First-principles data

Compound	Symmetry	Functional	Result
Ga₂Ni₃Zn	P4/mmm, No. 123	r2SCAN	spectral width of the hyperbolic regime 0.00 eV; interband ε_2 averaged over 800–2500 nm 9.8
EuFeKO₃	Cmcm, No. 63	r2SCAN+U	volume 17.8 A^3/atom